Simulation summary

## HCHO(ads) on C<sub>2</sub>H<sub>5</sub>-precovered Ru(0001) with a C<sub>2</sub>H<sub>5</sub> areal density of 5.9 × 10^14 cm⁻², 1.02 nm² cell
rev-vdW-DF2 results
adsorbate net charge from Bader charge analysis: -0.68 e
change in surface work function after adsorption: 0.29 eV
highest adsorbate normal-mode frequency (harmonic approximation): 3007 cm^-1

## SiHI<sub>2</sub> adsorbed on Cl-precovered (9.0 nm⁻²) Si-terminated CoSi<sub>2</sub>(111), 1.12 nm² cell
rev-vdW-DF2 results
remark: may include a further rebuilding of the surface
adsorbate net charge from Bader charge analysis: 0.03 e
change in surface work function after adsorption: -0.31 eV
highest adsorbate normal-mode frequency (harmonic approximation): 2098 cm^-1

## EtSH adsorbed on bare amorphous Al2O3, coverage 0.90 per nm², intact
r2SCAN+rVV10 results
remark: one small patch, and a learned potential made the glass; at best metastable, as a reacted form is lower in r2SCAN+rVV10
Q<sub>Bader</sub>(adsorbate), net: 0.02 e
vacuum energy level shift on adsorption: -0.92 eV

## HF adsorbed on Rh(111) already carrying 9.9 F adatoms per square nanometre, 1.01 nm² cell
rev-vdW-DF2 results
remark: an adsorbed state may be short-lived
adsorbate net charge from Bader charge analysis: 0.06 e
change in surface work function after adsorption: -0.10 eV
highest adsorbate normal-mode frequency (harmonic approximation): 1802 cm^-1

## SiH<sub>4</sub>/Mo(110) with 1.7 acac nm⁻² preadsorbed, 1.75 nm² cell, acac: acetylacetonate
rev-vdW-DF2 results
remark: the layer rearranges into a higher form than its reference, and a lower one may exist; an adsorbed state may be short-lived; it may split as it lands; the search may have missed a lower arrangement of the layer
adsorbate net charge from Bader charge analysis: -0.72 e
change in surface work function after adsorption: -0.04 eV
highest adsorbate normal-mode frequency (harmonic approximation): 2115 cm^-1

## SiHI<sub>2</sub> adsorbate on the NiSi(111) slab with mixed Ni–Si termination and a pre-existing adlayer of 1.7 CH<sub>2</sub>CHCH<sub>2</sub> units per nm², 1.16 nm² cell
rev-vdW-DF2 results
remark: an adsorbed state may be short-lived
adsorbate net charge from Bader charge analysis: -0.14 e
change in surface work function after adsorption: 0.42 eV
highest adsorbate normal-mode frequency (harmonic approximation): 2073 cm^-1

## TiCl<sub>4</sub> on the bare silver (111) surface, coverage 0.87 per nm², intact
r2SCAN+rVV10 results
Q<sub>Bader</sub>(adsorbate), net: -0.51 e
Φ(with adsorbate) − Φ(without adsorbate): 0.47 eV
absolute net spin population of the adsorbate from Hirshfeld analysis: 0.67 Bohr magnetons

## acetic acid adsorbed on AlN(0001), with three F for every four top Al atoms, coverage 1.00 per nm², intact
r2SCAN+rVV10 results
remark: the slab has an unscreened polarization field; a bond of the surface opens
Q<sub>Bader</sub>(adsorbate), net: -0.03 e
vacuum energy level shift on adsorption: -0.29 eV

## SiIN(CH<sub>3</sub>)<sub>2</sub>/MoSi<sub>2</sub>(110) (tetragonal phase, Mo/Si-terminated)
rev-vdW-DF2 results
remark: an adsorbate has partly split; some starts fell apart, so it may be short-lived
adsorbate net charge from Bader charge analysis: -0.42 e
adsorption-induced work function change at a coverage of one adsorbate per 1.25 nm²: -0.07 eV
highest adsorbate normal-mode frequency (harmonic approximation): 2991 cm^-1

## adsorbed Mo(CO)6 on clean GaAs(110), adsorbed without dissociation, 0.74/nm²
r2SCAN+rVV10 results
Q<sub>Bader</sub>(adsorbate), net: -0.07 e
vacuum energy level shift on adsorption: -0.35 eV

## Si2H6 adsorbed on Si-terminated PtSi(011) (axes b < a < c) precovered with 4.4 PF3 per nm², 1.58 nm² cell
rev-vdW-DF2 results
remark: the layer rearranges into a lower form than its reference; the search may have missed a lower arrangement of the layer
adsorbate net charge from Bader charge analysis: 0.04 e
change in surface work function after adsorption: -0.03 eV
highest adsorbate normal-mode frequency (harmonic approximation): 2175 cm^-1

## OCCH2CC(O)O adsorbed on Ir(100)
rev-vdW-DF2 results
adsorbate net charge from Bader charge analysis: -0.85 e
adsorption-induced work function change at a coverage of one adsorbate per 1.19 nm²: 0.28 eV
highest adsorbate normal-mode frequency (harmonic approximation): 2947 cm^-1

## CH<sub>2</sub>C on Al-terminated Ni<sub>2</sub>Al<sub>3</sub>(10-11)
rev-vdW-DF2 results
adsorbate net charge from Bader charge analysis: -2.66 e
adsorption-induced work function change at a coverage of one adsorbate per 1.21 nm²: 0.10 eV
highest adsorbate normal-mode frequency (harmonic approximation): 2996 cm^-1

## Al(CH<sub>3</sub>)<sub>3</sub>F on Al-terminated D0₂₃-ZrAl<sub>3</sub>(110)
rev-vdW-DF2 results
adsorbate net charge from Bader charge analysis: -0.97 e
adsorption-induced work function change at a coverage of one adsorbate per 1.47 nm²: 0.05 eV
highest adsorbate normal-mode frequency (harmonic approximation): 2997 cm^-1

## cyclic C(CH<sub>3</sub>)N(CH<sub>3</sub>)SiHN(CH<sub>3</sub>) adsorbed on the Ni(111) surface
rev-vdW-DF2 results
remark: some starts fell apart, so it may be short-lived
adsorbate net charge from Bader charge analysis: 0.23 e
adsorption-induced work function change at a coverage of one adsorbate per 0.85 nm²: -1.68 eV
highest adsorbate normal-mode frequency (harmonic approximation): 3027 cm^-1

## WCl<sub>5</sub> on Si-terminated tetragonal WSi<sub>2</sub>(112) in the presence of preadsorbed chlorine (6.4 × 10¹⁴ atoms/cm²), 1.24 nm² cell
rev-vdW-DF2 results
remark: the surface itself rearranges; the layer has a lower arrangement that the search missed; may include a further rebuilding of the surface
adsorbate net charge from Bader charge analysis: -0.37 e
change in surface work function after adsorption: 0.07 eV
highest adsorbate normal-mode frequency (harmonic approximation): 402 cm^-1

## CHF<sub>3</sub> on chlorinated m-HfO<sub>2</sub>(-111) with 2.3 on-top and 6.9 bridge-bonded Cl per nm², coverage 0.76 per nm², intact
r2SCAN+rVV10 results
Q<sub>Bader</sub>(adsorbate), net: -0.02 e
vacuum energy level shift on adsorption: -0.02 eV

## Zr(NMe2)4 adsorbed on a free monolayer of h-BN, coverage 0.74 per nm², intact
r2SCAN+rVV10 results
Q<sub>Bader</sub>(adsorbate), net: 0.01 e
vacuum energy level shift on adsorption: 0.00 eV

## C<sub>2</sub>H<sub>4</sub> on the clean rutile TiO<sub>2</sub>(110) surface, coverage 0.87 per nm², intact
r2SCAN+rVV10 results
Q<sub>Bader</sub>(adsorbate), net: 0.06 e
vacuum energy level shift on adsorption: -0.31 eV

## aniline adsorbed on Si(100)-(2×1), with one Br on each dimer atom, coverage 0.85 per nm², intact
r2SCAN+rVV10 results
Q<sub>Bader</sub>(adsorbate), net: 0.03 e
vacuum energy level shift on adsorption: 0.22 eV

## Cp adsorbed on Al/Cu-terminated η2-CuAl(001) (axes b < c < a)
rev-vdW-DF2 results
adsorbate net charge from Bader charge analysis: -0.71 e
adsorption-induced work function change at a coverage of one adsorbate per 1.23 nm²: -0.19 eV
highest adsorbate normal-mode frequency (harmonic approximation): 3133 cm^-1

## CH<sub>3</sub>CNCH<sub>3</sub> on Al-terminated NiAl(100)
rev-vdW-DF2 results
adsorbate net charge from Bader charge analysis: -2.13 e
adsorption-induced work function change at a coverage of one adsorbate per 1.0 nm²: -0.35 eV
highest adsorbate normal-mode frequency (harmonic approximation): 2984 cm^-1

## CF2 adsorbed on bare Ge(111), with adatoms and rest atoms (2×2), coverage 0.60 per nm², intact
r2SCAN+rVV10 results
remark: at best metastable, as a reacted form is lower in r2SCAN+rVV10; a bond of the surface opens
Q<sub>Bader</sub>(adsorbate), net: -0.77 e
vacuum energy level shift on adsorption: 0.27 eV

## CH3C(C)NH2 adsorbed on Pt(111)
rev-vdW-DF2 results
adsorbate net charge from Bader charge analysis: 0.23 e
adsorption-induced work function change at a coverage of one adsorbate per 1.29 nm²: -1.39 eV
highest adsorbate normal-mode frequency (harmonic approximation): 3537 cm^-1